Computed values

HSE06 predicts that a W substitutional on Ge in rutile germanium dioxide (lowest-energy configuration for each charge state) (remark: not checked against measurements) has a lowest principal elastic dipole moment at charge +2 and E<sub>F</sub> = E<sub>v</sub> (positive sign: defect expands the lattice) of 4.8 eV, an intermediate principal double-force moment of the defect (elastic dipole, positive = expansive), charge +2, Fermi level at the top of the valence band of 12.3 eV and a maximum principal elastic dipole, charge +2, E<sub>F</sub> − E<sub>VBM</sub> = 0 (positive for expansion) of 16.4 eV.
DD-r2SCAN gives an oxygen divacancy in cubic yttrium oxide (lowest-energy configuration for each charge state) (remark: a doubtful electronic state; not checked against measurements) a minimum principal component of the elastic dipole tensor for q = 0 (positive = expansive) of 0.9 eV, an intermediate eigenvalue of the elastic dipole tensor in charge state 0 (positive for lattice expansion) of 2.7 eV and a highest principal component of the elastic dipole tensor, P<sub>max</sub> (charge state 0, positive for expansion of the host) of 3.3 eV.
PBEsol gives interstitial Pd in diamond-cubic germanium (lowest-energy structure on the migration pathway) (remark: the same calculation in r2SCAN missed its lab check) a minimum principal component of the elastic dipole tensor for q = 0 (positive = expansive) of 4.6 eV, an intermediate eigenvalue of the elastic dipole tensor in charge state 0 (positive for lattice expansion) of 6.4 eV and a highest principal component of the elastic dipole tensor, P<sub>max</sub> (charge state 0, positive for expansion of the host) of 6.4 eV.
DD-r2SCAN predicts that interstitial H in w-aluminum nitride (lowest-energy configuration for each charge state) (remark: not checked against measurements) has a lowest principal elastic dipole moment at charge -1 and E<sub>F</sub> = E<sub>v</sub> (positive sign: defect expands the lattice) of 2.8 eV, an intermediate principal double-force moment of the defect (elastic dipole, positive = expansive), charge -1, Fermi level at the top of the valence band of 7.0 eV and a maximum principal elastic dipole, charge -1, E<sub>F</sub> − E<sub>VBM</sub> = 0 (positive for expansion) of 7.0 eV.
r²SCAN predicts that interstitial H in cubic aluminum arsenide (lowest-energy configuration for each charge state) (remark: not checked against measurements) has a lowest principal elastic dipole moment at charge +1 and E<sub>F</sub> = E<sub>v</sub> (positive sign: defect expands the lattice) of 3.9 eV, an intermediate principal double-force moment of the defect (elastic dipole, positive = expansive), charge +1, Fermi level at the top of the valence band of 3.9 eV and a maximum principal elastic dipole, charge +1, E<sub>F</sub> − E<sub>VBM</sub> = 0 (positive for expansion) of 7.2 eV.
r²SCAN predicts that substitutional vanadium in diamond (carbon) (lowest-energy configuration for each charge state) has a minimum principal component of the elastic dipole tensor for q = 0 (positive = expansive) of 28.7 eV, an intermediate eigenvalue of the elastic dipole tensor in charge state 0 (positive for lattice expansion) of 28.7 eV and a highest principal component of the elastic dipole tensor, P<sub>max</sub> (charge state 0, positive for expansion of the host) of 35.7 eV.
DD-r2SCAN gives a pair made of substitutional Sn and interstitial N in silicon-I (lowest-energy configuration for each charge state) a minimum principal component of the elastic dipole tensor for q = 0 (positive = expansive) of -1.3 eV, an intermediate eigenvalue of the elastic dipole tensor in charge state 0 (positive for lattice expansion) of 11.3 eV and a highest principal component of the elastic dipole tensor, P<sub>max</sub> (charge state 0, positive for expansion of the host) of 20.4 eV.
PBEsol gives interstitial O in CuAu-I ordered InGaAs<sub>2</sub> (ordered alloy, lowest-energy configuration along the migration path) (remark: a rival form or path lies close; not checked against measurements) a minimum principal component of the elastic dipole tensor for q = 0 (positive = expansive) of 2.3 eV, an intermediate eigenvalue of the elastic dipole tensor in charge state 0 (positive for lattice expansion) of 2.4 eV and a highest principal component of the elastic dipole tensor, P<sub>max</sub> (charge state 0, positive for expansion of the host) of 10.4 eV.
HSE06 predicts that a pair made of a W substitutional on Sn and a vacancy on the Sn sublattice in tetragonal rutile tin dioxide (lowest-energy structure on the migration pathway) (remark: not checked against measurements) has a lowest principal elastic dipole moment at charge -2 and E<sub>F</sub> = E<sub>v</sub> (positive sign: defect expands the lattice) of -0.3 eV, an intermediate principal double-force moment of the defect (elastic dipole, positive = expansive), charge -2, Fermi level at the top of the valence band of 4.1 eV and a maximum principal elastic dipole, charge -2, E<sub>F</sub> − E<sub>VBM</sub> = 0 (positive for expansion) of 8.3 eV.
DD-r2SCAN gives interstitial C in monoclinic zirconia [No. 14] (lowest-energy configuration for each charge state) (remark: not checked against measurements) a lowest principal elastic dipole moment at charge +2 and E<sub>F</sub> = E<sub>v</sub> (positive sign: defect expands the lattice) of 3.2 eV, an intermediate principal double-force moment of the defect (elastic dipole, positive = expansive), charge +2, Fermi level at the top of the valence band of 7.3 eV and a maximum principal elastic dipole, charge +2, E<sub>F</sub> − E<sub>VBM</sub> = 0 (positive for expansion) of 12.5 eV.
r²SCAN predicts that interstitial Ti in monoclinic hafnium oxide (lowest-energy structure on the migration pathway) (remark: a rival form or path lies close; not checked against measurements) has a lowest principal elastic dipole moment at charge +4 and E<sub>F</sub> = E<sub>v</sub> (positive sign: defect expands the lattice) of 4.0 eV, an intermediate principal double-force moment of the defect (elastic dipole, positive = expansive), charge +4, Fermi level at the top of the valence band of 17.0 eV and a maximum principal elastic dipole, charge +4, E<sub>F</sub> − E<sub>VBM</sub> = 0 (positive for expansion) of 29.1 eV.
PBEsol gives interstitial Cu in anatase TiO2 [I41/amd] (in the lowest form on its migration path) (remark: the supercell may bias an open shell's anisotropy; not checked against measurements) a lowest principal elastic dipole moment at charge +2 and E<sub>F</sub> = E<sub>v</sub> (positive sign: defect expands the lattice) of 7.6 eV, an intermediate principal double-force moment of the defect (elastic dipole, positive = expansive), charge +2, Fermi level at the top of the valence band of 11.5 eV and a maximum principal elastic dipole, charge +2, E<sub>F</sub> − E<sub>VBM</sub> = 0 (positive for expansion) of 11.5 eV.
RPBE predicts that a Ru substitutional on Ni in MnP-type nickel monosilicide [No. 62] (remark: not checked against measurements) has a lowest principal elastic dipole moment (positive sign: defect expands the lattice) of 2.2 eV, a P<sub>2</sub>, elastic dipole tensor eigenvalue with P<sub>1</sub> ≤ P<sub>2</sub> ≤ P<sub>3</sub> (positive for expansion) of 4.1 eV and a largest principal value of the elastic dipole tensor (positive for lattice expansion) of 6.9 eV.
r²SCAN predicts that N on O's site next to interstitial Cu in α-quartz SiO2 [P3221] (in its lowest form at each charge) (remark: not checked against measurements) has a minimum principal component of the elastic dipole tensor for q = 0 (positive = expansive) of 1.8 eV, an intermediate eigenvalue of the elastic dipole tensor in charge state 0 (positive for lattice expansion) of 4.2 eV and a highest principal component of the elastic dipole tensor, P<sub>max</sub> (charge state 0, positive for expansion of the host) of 5.5 eV.
DD-r2SCAN gives Ga on Si's site next to Sb on Si's site in zinc-blende SiGe [F-43m] (an ordered alloy, in its lowest form at each charge) (remark: not checked against measurements) a minimum principal component of the elastic dipole tensor for q = 0 (positive = expansive) of 8.6 eV, an intermediate eigenvalue of the elastic dipole tensor in charge state 0 (positive for lattice expansion) of 8.8 eV and a highest principal component of the elastic dipole tensor, P<sub>max</sub> (charge state 0, positive for expansion of the host) of 8.9 eV.
r²SCAN predicts that a W substitutional on Si in 4H-silicon carbide [No. 186] (lowest-energy configuration for each charge state) (remark: not checked against measurements) has a minimum principal component of the elastic dipole tensor for q = 0 (positive = expansive) of 7.8 eV, an intermediate eigenvalue of the elastic dipole tensor in charge state 0 (positive for lattice expansion) of 12.9 eV and a highest principal component of the elastic dipole tensor, P<sub>max</sub> (charge state 0, positive for expansion of the host) of 12.9 eV.